DFT results

When the (110) surface of monoclinic NiCu in C2/m (9.5 Å film) is calculated with WC, the N(E) within ~0.2 eV of EF is 1.187 states/eV per atom, the spin polarization near EF is -62.22 % and the maximum local spin moment is 0.548 μB.